Calculated properties

When COTe (R3m, rhombohedral) is calculated with AFQMC, the crystal binding energy relative to isolated atoms is 4.319 eV per atom.

When COSe (R3m, rhombohedral) is calculated with AFQMC, the crystal binding energy relative to isolated atoms is 4.622 eV per atom.

When Na2AlH5 (P4/mmm, tetragonal) is calculated with AFQMC, the crystal binding energy relative to isolated atoms is 2.404 eV per atom.

We ran AFQMC on CS2 (C2/c) and found that its crystal binding energy relative to isolated atoms is 4.198 eV per atom.

We ran AFQMC on CBrN (P4/nmm) and found that its crystal binding energy relative to isolated atoms is 4.104 eV per atom.

When Si3H12AlN (R3m, rhombohedral) is calculated with AFQMC, the crystal binding energy relative to isolated atoms is 3.103 eV per atom.

We ran AFQMC on C2H6Zn (P2_1/c, monoclinic) and found that its crystal binding energy relative to isolated atoms is 3.452 eV per atom.

We ran AFQMC on RbNCO (R3m, rhombohedral) and found that its crystal binding energy relative to isolated atoms is 5.008 eV per atom.